DFT results

corundum-type gallium(III) oxide, erbium substituting for gallium by DFT-r2SCAN => erbium Bader net charge at a total defect charge of 0 2.17 e